Calculated properties

With r2SCAN+rVV10, we obtain for RbPrZnS3 (space group Cmcm) an E_f of -1.7 eV/atom.

Calculations on GdB3O6 (gadolinium metaborate) (space group C2/m, no. 12) with DFT (r2SCAN) yield an E_f of -2.9 eV/atom.